Simulation summary

Q: What does PBE give for TaNbW2Si8 in Cmmm (Cmmm order with 100% unlike pairs) (remark: doubtful: it includes the strain energy of another functional's geometry)?
A: The energy per atom referenced to the Cmm2-ordered phase with 50% unlike pairs is -0.077 meV per atom.